DFT results

When the neutral H_i defect in HfGeSi4N8 [No. 82] (28-atom cell, from the pure elements) is calculated with r2SCAN+rVV10 (remark: doubtful: it includes the strain energy of another functional's geometry), the ΔEf is 1.8 eV.
When a neutral Ba vacancy in tetragonal BaTiO3 [P4mm] (40-atom cell, from the pure elements) is calculated with DFT (PBEsol), the ΔEf is 8.9 eV.
When a neutral Si-on-Sn antisite in SnSi3Ge4 [Pmm2] (32-atom cell, from the pure elements) is calculated with r2SCAN+rVV10 (remark: doubtful: it includes the strain energy of another functional's geometry), the ΔEf is -0.1 eV.
We ran PET-OMat-S+D3(BJ) (machine-learned potential) on the neutral V_S defect (site 1 of 5) in W2MoS5Te [No. 8] (27-atom cell, from the pure elements) and found that its ΔEf is 3.3 eV.
When the neutral V_Mo defect in WMoSi4 [No. 65] (36-atom cell, from the pure elements) is calculated with DFT (PBEsol), the ΔEf is 3.7 eV.
We ran DFT (PBE) on the neutral V_Sc defect (8-fold site) in Sc5Si3 [No. 193] (32-atom cell, Sc-rich) (remark: doubtful: it includes the strain energy of another functional's geometry) and found that its ΔEf is 2.6 eV.
When the neutral V_Rb defect in CsRb3H4 [No. 221] (32-atom cell, from the pure elements) is calculated with DFT (PBEsol), the ΔEf is 2.7 eV.
When a neutral Ru-on-Pt antisite in Ru2Pt [Immm] (27-atom cell, Pt-rich) is calculated with r2SCAN meta-GGA, the ΔEf is 0.2 eV.
We ran DFT (PBE) on the neutral V_N defect (site 2 of 4) in Zn2GeSiN4 [No. 7] (32-atom cell, from the pure elements) and found that its ΔEf is 3.7 eV.
When the neutral V_Mg defect (site 2 of 2) in Mg2TiSiO6 [No. 146] (40-atom cell, from the pure elements) is calculated with RPBE (remark: doubtful: it includes the strain energy of another functional's geometry), the ΔEf is 8.0 eV.
When the neutral V_O defect (site 11 of 12) in ScAlGa6O12 [No. 1] (40-atom cell, from the pure elements) is calculated with RPBE (remark: doubtful: it includes the strain energy of another functional's geometry), the ΔEf is 4.0 eV.
When a neutral Pb vacancy in PbCdSe2 [R-3m] (28-atom cell, from the pure elements) is calculated with PET-MAD-S 1.6 (machine-learned potential), the ΔEf is 1.9 eV.